First-principles data

We ran MACE-MPA-0 (machine-learned potential) on the (0 0 1) surface of cubic S [Pm-3m, #221] (10.2 Å film) (remark: doubtful: the cells may differ in a second way, such as a distortion that only some of them made, so their differences needn't come from the stated change) and found that its surface energy is -0.30 J/m².